DFT results

- La4Pt2In in Pbam: r2SCAN meta-GGA Js 0.049 T, DOS spin polarization at EF 5 %
- NiIrCu2 in P4mm: r2SCAN meta-GGA Js 0.34 T, DOS spin polarization at EF 12 %
- Sr₃US₇ in Imm2, no. 44: r²SCAN+rVV10 Js 0.085 T
- LiBa₅Nb₄O₁₅ in R3̄m, no. 166: r2SCAN meta-GGA Js 0.033 T, DOS spin polarization at EF 66 %
- Cs₃NaU₃S₈ in R3̄m, no. 166: r²SCAN+rVV10 Js 0.15 T
- Na₃PaPu₂Te₆ in C2/m, no. 12: r²SCAN+rVV10 Js 0.36 T, DOS spin polarization at EF 100 %
- Mn₂CrGeSe₆ in R3, no. 146: r2SCAN meta-GGA Js 0.57 T, DOS spin polarization at EF 49 %
- V₉O₂₂ in P1, no. 1: r²SCAN+U Js 0.032 T